vdW-DF predicts that Cu3BrI2 (No. 9) has a mean electron effective mass of 0.19 electron masses.
GGA-PBEsol gives vacancy-ordered double perovskite cesium tellurium chloride a mean electron effective mass of 0.62 electron masses.
GGA-PBEsol predicts that Hg2BrI (No. 107) ((110) in-plane biaxial strain of +1%) has a mean electron effective mass of 0.25 electron masses.
DFT-LDA predicts that Pb2OF5 (No. 12) has a mean electron effective mass of 0.54 electron masses.
GGA-PBEsol predicts that Zr3Si3N8 (R3) (+2.4% biaxial strain in the (0001) plane, other dimensions held) has a mean electron effective mass of 0.89 electron masses.
DFT-LDA gives HfZr4O10 (No. 87) a mean electron effective mass of 0.81 electron masses.
GGA-PBEsol gives Cd2TiSnO6 (No. 146) ((0001) in-plane biaxial strain of +2%) a mean electron effective mass of 0.32 electron masses.
GGA-PBEsol predicts that InGaAlN3 (No. 36) (P = 10 GPa) has a mean electron effective mass of 0.20 electron masses.
WC predicts that CdP2 (I4122) (+3% shear strain between [110] and [001]) has a mean electron effective mass of 0.33 electron masses.
GGA-PBEsol gives AlB3N4 (No. 6) a mean electron effective mass of 0.63 electron masses.
GGA-PBE gives YScGaN3 (No. 156) a mean electron effective mass of 0.36 electron masses.
PBE+D4 gives Sr2CaF6 (Immm) (at 15 GPa) a mean electron effective mass of 0.54 electron masses.
GGA-PBE predicts that CdHgMg2Se4 (Pmm2) has a mean electron effective mass of 0.11 electron masses.
GGA-PBEsol predicts that Mg4ZnO5 (No. 87) has a mean electron effective mass of 0.32 electron masses.
LAK gives Pb2HfTiO6 (No. 99) (remark: doubtful) a mean electron effective mass of 1.16 electron masses.
revPBE gives BaSr2Zn3O6 (No. 5) a mean electron effective mass of 0.36 electron masses.
DFT-LDA gives cubic cesium silver bismuth chloride ((111) in-plane biaxial strain of -1.2%) a mean electron effective mass of 0.36 electron masses.
PBEsol+D3 gives Ga8TeSe7 (No. 156) ((0001) in-plane biaxial strain of -2.4%) a mean electron effective mass of 0.34 electron masses.
r²SCAN gives beta-tridymite silica ((10-10) in-plane biaxial strain of -1.6%) a mean electron effective mass of 0.61 electron masses. In experiments on SiO2 (amorphous), the electron mass is 0.5 m_e (film, tunnelling effective mass, thermally grown thin oxide, Fowler-Nordheim tunnelling).
r²SCAN gives Hf2GeO6 (No. 71) a mean electron effective mass of 0.55 electron masses.
GGA-PBEsol predicts that SnSi4C5 (No. 160) (+3% strain along the [11-20] axis, no transverse cell relaxation) has a mean electron effective mass of 0.38 electron masses.
r²SCAN gives CaMg2Bi2 (P-3m1) (+3% uniaxial strain along [0001], other dimensions held) a mean electron effective mass of 0.07 electron masses.
RPBE gives cubic cesium hexafluoroaluminate (+2% strain along the [111] axis, no transverse cell relaxation) a mean electron effective mass of 0.46 electron masses.
PBE+D3 predicts that Cs2CdSnBr5Cl (No. 38) (fixed Cs2PbSnBr5Cl cell) has a mean electron effective mass of 0.30 electron masses.
GGA-PBE gives Na3NbO8 (No. 121) ((001) biaxial strain, ε∥ = +2%, ε⊥ = 0) a mean electron effective mass of 2.45 electron masses.
GLLB-SC predicts that Cd2ZnS2Se (No. 156) ((0001) biaxial strain, ε∥ = +2.25%, ε⊥ = 0) has a mean electron effective mass of 0.15 electron masses.
GGA-PBE gives InNbO4 (indium niobate) (No. 65) a mean electron effective mass of 0.65 electron masses.
PBE+D4 gives SrMgO2 (No. 62) a mean electron effective mass of 0.36 electron masses.
GGA-PBEsol gives CdZnSe2 (Cm) (-2.4% biaxial strain in the (001) plane, other dimensions held) a mean electron effective mass of 0.08 electron masses.
GGA-PBEsol gives SrHfO3 (strontium hafnate) (No. 99) a mean electron effective mass of 0.56 electron masses.
GGA-PBE predicts that K2TaAsO6 (No. 225) has a mean electron effective mass of 0.36 electron masses.
DFT-LDA gives GeSi2O6 (No. 21) a mean electron effective mass of 0.68 electron masses.